Li2HgGeTe4 (space group I-42m), temperature: 600, bands: hse06, carriers: electrons, doping: 19
functional: r²SCAN's bands fitted to HSE06's (with spin-orbit coupling)
input bandgap (HSE06+SOC): 0.95 eV

K(BF4)Xe2 (space group I-4)
functional: r²SCAN+rVV10
formation enthalpy: -2.42 eV atom⁻¹

zirconium silicon selenide (space group P4/nmm)
functional: DFT-r2SCAN
formation enthalpy: -1.20 eV atom⁻¹

Mg2Zr7O16 (space group P-1), (-113) surface
functional: DFT-r2SCAN
surface formation energy: 1.08 J/m²

LaAsSe (space group Pnma), temperature: 300
functional: Boltzmann equation in r²SCAN+rVV10
directionally averaged lattice thermal conductivity κL at 300 K from the r2SCAN phonon BTE: 4.49 W m⁻¹ K⁻¹
worst-direction phonon thermal conductivity kph at 300 K (Boltzmann transport, r2SCAN): 3.07 W m⁻¹ K⁻¹
anisotropy factor κ_lat(max)/κ_lat(min) at T = 300 K from the BTE with the r2SCAN meta-GGA: 1.88
r2SCAN Boltzmann-equation mean phonon linewidth relative to frequency at 300 K: 0.73 %
proportion of κL due to wave-like phonon tunnelling at 300 K (Boltzmann equation, r2SCAN): 4.29 %

ZnSnTe2 (space group R3m), temperature: 600, bands: hse06, carriers: holes, doping: 19
functional: strained cells' levels (r²SCAN, without spin-orbit coupling)
valence-band deformation potential: 3.2 eV

SrCuP3 (space group P2_12_12_1), temperature: 600, bands: hse06, carriers: holes, doping: 19
functional: perturbation theory (r²SCAN)
electronic relative permittivity εel provided to AMSET: 13.3

La2YMg2 (space group I4/mmm), (105) surface
functional: DFT-r2SCAN
surface formation energy: 0.86 J/m²

iron tetraboride(100) (space group P4_2/nmc), nonmagnetic calculation
functional: DFT-r2SCAN
surface formation energy: 1.86 J/m²

PbSb2O6-type CaSb2O6 (space group P-31m), temperature: 300
functional: Boltzmann equation in r²SCAN
directionally averaged lattice thermal conductivity κL at 300 K from the r2SCAN phonon BTE: 13.15 W m⁻¹ K⁻¹
lowest directional κL at 300 K (r2SCAN): 6.10 W m⁻¹ K⁻¹
anisotropy factor κ_lat(max)/κ_lat(min) at T = 300 K from the BTE with the r2SCAN meta-GGA: 2.73
r2SCAN Boltzmann-equation mean phonon linewidth relative to frequency at 300 K: 0.85 %
proportion of κL due to wave-like phonon tunnelling at 300 K (Boltzmann equation, r2SCAN): 1.65 %

Zn2Si2As3P (space group C2)
functional: DD-RSH-CAM with spin-orbit coupling
calculated DD-RSH-CAM direct–fundamental gap difference Eg,dir − Eg: 0.00 eV

Pb3La2Sn3S12 (space group Pmc21)
functional: DFT-HSE06
density of states effective mass for electrons mde with the HSE06 hybrid functional: 0.28 mₑ
Nv*K* (electrons, HSE06): 1
HSE06 conduction-band effective mass in the light-mass direction: 0.22 mₑ
HSE06 electron effective mass along the heaviest direction: 0.37 mₑ
min[E_CB2(k) − E_CB1(k)] for k near the CBM (HSE06): 0.33 eV
assured electron Fermi-surface complexity factor Nv*K* at the HSE06 level: 1

Ba2LaLuAl2O8 (space group P2_1), temperature: 600
functional: Boltzmann equation in PET-MAD, on a structure that the potential relaxed and DFT didn't
average κL at 600 K (MLIP, BTE): 1.04 W m⁻¹ K⁻¹
maximum directional lattice thermal conductivity κ_lat at T = 600 K (BTE with MLIP force constants): 1.14 W m⁻¹ K⁻¹
lattice thermal conductivity along the least conductive direction at 600 K (BTE, machine-learned potential): 0.98 W m⁻¹ K⁻¹
lattice thermal conductivity anisotropy ratio κ_max/κ_min at 600 K (BTE, machine-learned potential): 1.17
mean phonon thermal conductivity κph at 600 K for isotopically pure material (Boltzmann transport, machine-learned force field): 1.04 W m⁻¹ K⁻¹
MLIP-BTE average phonon linewidth normalized by frequency at 600 K: 7.17 %

PaFeCo4 (space group P-6m2)
functional: OFR2
average volume per atom: 13.2 Å³/atom

WReSi2(11-24) (space group P-6m2)
functional: DFT-r2SCAN
work function φ: 4.78 eV

Cr2MoO6 (space group P4_2/mnm)
functional: r²SCAN+U, with HSE06's ε∞
top of the phonon spectrum at Γ with the LO–TO correction applied: 811 cm^-1
largest principal refractive index: 2.65

Dy3GaO6 (space group Cmc2_1)
functional: DFT-r2SCAN
phonon thermal conductivity κph in the direction where it is highest, from the Boltzmann equation with r2SCAN at 300 K: 7.29 W m⁻¹ K⁻¹

TlGaF6 (space group R-3)
functional: DD-r²SCANH with spin-orbit coupling
DD-r²SCANH Eg(min. direct) − Eg(fundamental): 0.00 eV

2H delafossite copper(I) gallium oxide
functional: DD-r²SCANH with spin-orbit coupling
DD-r²SCANH Eg(min. direct) − Eg(fundamental): 1.29 eV

MgNb2N3 (space group P63/mcm)
functional: DFT-PBEsol
ρ: 6.88 g/cm^3
formation energy with respect to competing phases: -117 meV/atom
electronic density of states at the Fermi level N(EF): 0.02 per eV per atom

LiPdH (space group P4/mmm)
functional: DFT-r2SCAN
relative width of the superconducting gap distribution on the Fermi surface in r2SCAN, with any spin-orbit coupling correction: 253 %
r2SCAN London penetration depth λL in the clean limit, including any SOC correction: 40 nm
intrinsic coherence length ξ0 (r²SCAN, SOC-corrected where applicable): 1886 nm
electron–phonon coupling constant times mean square phonon energy (r2SCAN, including any spin–orbit correction): 1262 meV²
Allen-Dynes logarithmic average frequency ωln (r2SCAN, any SOC correction included): 37.4 meV

Li3Mg4Ti2Nb3Ag6Sn2(001) (space group P4/mmm), alternative slab cut
functional: DFT-r2SCAN
surface formation energy: 0.88 J/m²

silicon monophosphide (space group P6_3/mmc)
functional: TASK
calculated Eg^dir − Eg (TASK): 1.35 eV

RuBe4Al (space group F-43m)
functional: r²SCAN-L
average volume per atom: 9.5 Å³/atom